Calculated properties

Compound	Space group	Functional	Remark	Formation energy ΔE$_{cp}$ relative to the most competing phases [meV atom⁻¹]
NbZr$_{16}$Pb$_{15}$O$_{48}$	P1, #1	r2SCAN	with spin-orbit coupling	121
PbOsSc$_2$	P4/mmm, #123	r2SCAN	with spin-orbit coupling	36